{"compound": "Y2Pt6Al", "system": "slab model of the (001) surface, roughly 12 angstroms thick, using the ordered phase's crystallographic axes", "method": "hybrid DFT (HSE06)", "vacuum work function [eV]": 4.60}
{"compound": "YAl", "system": "(001) film, about 11 Å thick, with Ga for the outermost Al", "method": "hybrid DFT (HSE06)", "vacuum work function [eV]": 3.37}
{"compound": "monoclinic CsRbO2Cl(010) slab", "space_group": "Cm, No. 8", "system": "d_slab = 7.3 Å", "method": "DFT (r2SCAN)", "remark": "doubtful: the cells may differ in a second way, such as a distortion that only some of them made, so their differences needn't come from the stated change", "vacuum work function [eV]": 3.92}
{"compound": "YNi6Ge6", "space_group": "P6/mmm", "system": "(10-11) surface, 11.5 Å film", "method": "DFT (r2SCAN)", "vacuum work function [eV]": 4.73}
{"compound": "tetragonal Pd2GeSi(110) slab", "space_group": "P4mm, No. 99", "system": "d_slab = 9.6 Å", "method": "DFT (r2SCAN)", "vacuum work function [eV]": 4.70}
{"compound": "rhombohedral MgPtO3(11-20) slab", "space_group": "R3c, No. 161", "system": "d_slab = 7.7 Å", "method": "DFT-PBEsol", "vacuum work function [eV]": 6.08}
{"compound": "Gd2CoAl4Ge2", "space_group": "I4/mmm", "system": "(100) surface, 8.2 Å film", "method": "DFT-PBEsol", "vacuum work function [eV]": 3.93}
{"compound": "hexagonal CaIn2Bi2(10-10) slab", "space_group": "P63/mmc, No. 194", "system": "d_slab = 8.0 Å", "method": "hybrid DFT (HSE06)", "vacuum work function [eV]": 3.93}
{"compound": "tetragonal ZrNi5Al4(110) slab", "space_group": "P4/mmm, No. 123", "system": "d_slab = 6.1 Å", "method": "HISS", "vacuum work function [eV]": 4.49}
{"compound": "Zr3Ti2Zn", "system": "(110) film, about 9 Å thick", "method": "HSE12s", "vacuum work function [eV]": 3.95}
{"compound": "tetragonal LaRhGeO(100) slab", "space_group": "P4/nmm, No. 129", "system": "d_slab = 8.2 Å", "method": "WC", "remark": "doubtful", "vacuum work function [eV]": 3.46}
{"compound": "Co2GaAl", "system": "(110) film, about 8 Å thick", "method": "hybrid DFT (HSE06)", "vacuum work function [eV]": 4.73}